## high-pressure clinoenstatite (MgSiO3) [#15], biaxially strained by -0.75% in the (001) plane
rigid-ion Morse (force field) results
energy relative to the unstrained structure: 0.636 meV per atom
average in-plane normal stress (+ tensile, − compressive): -1.272 GPa

## cubic Cu3N, uniaxial strain ∥ [111]: +3%
r2SCAN+rVV10 results
energy relative to the unstrained structure: 2.127 meV per atom
uniaxial stress (tension positive): 1.740 GPa

## tetragonal K3InBr4 [#139], biaxially strained by +1.2% in the (001) plane
PET-OMat-S (machine-learned potential) results
energy relative to the unstrained structure: 1.114 meV per atom
average in-plane normal stress (+ tensile, − compressive): 0.377 GPa

## half-Heusler TiPtGe, uniaxial strain ∥ [111]: +1%
PET-MAD-S 1.6+D3(BJ) (machine-learned potential) results
energy relative to the unstrained structure: 1.120 meV per atom
uniaxial stress (tension positive): 2.051 GPa

## Cd5STe4 [I-4], +2.25% shear strain between [001] and [110]
PET-OMat-S (machine-learned potential) results
energy relative to the unstrained structure: 1.053 meV per atom
tangential stress: 0.441 GPa

## 3R-WSe2 [R3m], -0.5% biaxial strain in the (0001) plane
rev-vdW-DF2 results
energy relative to the unstrained structure: 0.940 meV per atom
average in-plane normal stress (+ tensile, − compressive): -1.129 GPa

## cotunnite HfO2, biaxially strained by -2.4% in the (001) plane
MS-B86bl results
energy relative to the unstrained structure: 17.02 meV per atom
average in-plane normal stress (+ tensile, − compressive): -11.69 GPa

## B3P2Sb [Imm2], +1.2% uniaxial strain along [100]
PET-OMat-S (machine-learned potential) results
energy relative to the unstrained structure: 1.614 meV per atom
uniaxial stress (tension positive): 3.141 GPa

## pyrite-type PbO2, sheared by +3% between the [110] and [001] axes
DFT (r2SCAN) results
energy relative to the unstrained structure: 2.690 meV per atom
tangential stress: 2.235 GPa

## rhombohedral AgCNS [#160], uniaxial strain ∥ [1-100]: +0.5%
r2SCAN+SOC results
energy relative to the unstrained structure: 0.013 meV per atom
uniaxial stress (tension positive): 0.039 GPa

## Ba2SeH2 [I4/mmm], +0.5% biaxial strain in the (100) plane
DFT (PBEsol) results
energy relative to the unstrained structure: 0.303 meV per atom
average in-plane normal stress (+ tensile, − compressive): 0.417 GPa

## orthorhombic ordered Ba0.5Sr0.5O2 [#65], biaxially strained by +0.5% in the (100) plane
MACE-MPA-0 (machine-learned potential) results
energy relative to the unstrained structure: 0.408 meV per atom
average in-plane normal stress (+ tensile, − compressive): 0.794 GPa

## rhombohedral InAl4N2P3 [#160], biaxially strained by +3% in the (10-10) plane
DFT (LDA) results
energy relative to the unstrained structure: 18.38 meV per atom
average in-plane normal stress (+ tensile, − compressive): 5.732 GPa

## rhombohedral Li4AgCl5 [#160], uniaxial [1-100] strain of +2%, laterally clamped
DFT (r2SCAN) results
energy relative to the unstrained structure: 0.939 meV per atom
uniaxial stress (tension positive): 0.692 GPa

## rhombohedral HfCoNiSi3 [#160], biaxially strained by +1% in the (0001) plane
PET-OMAD-S (machine-learned potential) results
energy relative to the unstrained structure: 2.072 meV per atom
average in-plane normal stress (+ tensile, − compressive): 2.282 GPa

## beta-Ga2Se3 [#9], +4.5% biaxial strain parallel to (010), zero out-of-plane strain
DFT (r2SCAN) results
energy relative to the unstrained structure: 27.06 meV per atom
average in-plane normal stress (+ tensile, − compressive): 3.431 GPa

## trigonal Ba3SrTa2O9 [#164], biaxially strained by -2% in the (0001) plane
DFT (PBEsol) results
energy relative to the unstrained structure: 7.542 meV per atom
average in-plane normal stress (+ tensile, − compressive): -4.050 GPa

## cubic Pb2AlTaO6 [#225], biaxially strained by -2% in the (001) plane
DFT (LDA) results
energy relative to the unstrained structure: 10.98 meV per atom
average in-plane normal stress (+ tensile, − compressive): -7.658 GPa

## orthorhombic CsCuSe [#63], uniaxial strain ∥ [100]: -2.4%
DFT (PBEsol) results
energy relative to the unstrained structure: 1.128 meV per atom
uniaxial stress (tension positive): -0.420 GPa

## AlN, uniaxial strain ∥ [0001]: +1%
MEAM (force field) results
energy relative to the unstrained structure: 0.802 meV per atom
uniaxial stress (tension positive): 2.481 GPa

## trigonal YAlN2 [#156], biaxially strained by -1.5% in the (10-10) plane
DFT (PBEsol) results
energy relative to the unstrained structure: 4.202 meV per atom
average in-plane normal stress (+ tensile, − compressive): -3.114 GPa

## MgZrIrIn [F-43m], +3% biaxial strain in the (001) plane
DFT (PBEsol) results
energy relative to the unstrained structure: 10.49 meV per atom
average in-plane normal stress (+ tensile, − compressive): 3.454 GPa

## trigonal SrCa2As2 [#164], biaxially strained by -2.4% in the (0001) plane
DFT (r2SCAN) results
energy relative to the unstrained structure: 9.034 meV per atom
average in-plane normal stress (+ tensile, − compressive): -2.026 GPa

## hexagonal KAgF2 [#194], biaxially strained by +1.5% in the (11-20) plane
DFT (r2SCAN) results
energy relative to the unstrained structure: 1.359 meV per atom
average in-plane normal stress (+ tensile, − compressive): 0.896 GPa

## rhombohedral GaBAs2 [#160], +1% biaxial strain parallel to (10-10), zero out-of-plane strain
DFT (PBEsol) results
energy relative to the unstrained structure: 2.359 meV per atom
average in-plane normal stress (+ tensile, − compressive): 2.305 GPa

## rhombohedral ordered Sr0.5Ca0.5S [#166], biaxially strained by +3% in the (10-10) plane
PET-MAD-S 1.6 (machine-learned potential) results
energy relative to the unstrained structure: 15.38 meV per atom
average in-plane normal stress (+ tensile, − compressive): 3.094 GPa

## rhombohedral SrCaZrPbO6 [#146], uniaxial strain ∥ [1-100]: -1.6%
DFT (PBEsol) results
energy relative to the unstrained structure: 1.949 meV per atom
uniaxial stress (tension positive): -2.793 GPa

## monoclinic HgSc2Se2Te2 [#5], biaxially strained by +1.5% in the (001) plane
DFT (r2SCAN) results
energy relative to the unstrained structure: 1.945 meV per atom
average in-plane normal stress (+ tensile, − compressive): 0.616 GPa

## ferroelectric LiNbO3 [R3c], +1.2% uniaxial strain along [0001]
DFT (r2SCAN) results
energy relative to the unstrained structure: 0.971 meV per atom
uniaxial stress (tension positive): 2.455 GPa

## In4Sn [C2/m], -1.5% biaxial strain in the (001) plane
hybrid DFT (HSE06) results
remark: doubtful
energy relative to the unstrained structure: 4.168 meV per atom

## orthorhombic TiPt4Al [#65], biaxially strained by +2% in the (001) plane
EAM (force field) results
remark: doubtful: it relaxed to a cell whose proportions differ from the given one's by over 8%
energy relative to the unstrained structure: 5.309 meV per atom
average in-plane normal stress (+ tensile, − compressive): 2.554 GPa

## tetragonal Pt8NiPd [#83], biaxially strained by +0.8% in the (001) plane
HSEsol results
remark: doubtful
energy relative to the unstrained structure: 1.710 meV per atom
average in-plane normal stress (+ tensile, − compressive): 2.296 GPa